Calculated properties

* pristine TiC(100), ordered monolayer of the carboxylic acid C7H6O2 (R-COOH → RCOO* + ½ H2, R = phenyl), Γ = 4.29 molecules nm⁻², 2/cell: rev-vdW-DF2 (remark: this kind of calculation missed its lab check; such tilts were far too large) average cant angle of the tails, measured from the surface normal 6 °
* clean Au(111), ordered monolayer of the amine C12H27N (R-NH2 → RNH2*, R = dodecyl), Γ = 5.49 molecules nm⁻², 2/cell: rev-vdW-DF2 (remark: this kind of calculation missed its lab check; such tilts were far too large; without the herringbone reconstruction; not every molecule is bonded to the surface) average cant angle of the tails, measured from the surface normal 22 °
* bare CoSi2(111), ending in a Si-Co-Si trilayer, ordered monolayer of the phosphonic acid C12H27O3P (R-PO(OH)2 → RPO3H* + ½ H2, R = dodecyl), Γ = 3.28 molecules nm⁻², 2/cell: rev-vdW-DF2 (remark: this kind of calculation missed its lab check; such tilts were far too large) average cant angle of the tails, measured from the surface normal 53.5 °
* clean Ta(110), ordered monolayer of the alcohol C10H5F17O (R-OH → RO* + ½ H2, R = 1H,1H,2H,2H-perfluorodecyl), Γ = 3.72 molecules nm⁻², 2/cell: rev-vdW-DF2 (remark: this kind of calculation missed its lab check; such tilts were far too large) average cant angle of the tails, measured from the surface normal 26.5 °
* pristine AlN(10-10), ordered monolayer of the carboxylic acid C12H25NO2 (R-COOH → RCOO* + H*, R = 11-aminoundecyl, H* on a surface anion), Γ = 2.59 molecules nm⁻², 2/cell: rev-vdW-DF2 (remark: this kind of calculation missed its lab check; such tilts were far too large) average cant angle of the tails, measured from the surface normal 62.5 °